DFT results

[GFN1-xTB (tight binding)] ZrTiS2Se2, sheet (remark: doubtful: the cell and its end members may not have kept one structure): E_mix (reference: TiSSe and ZrSSe sheets of the same type) = -39.26 meV per atom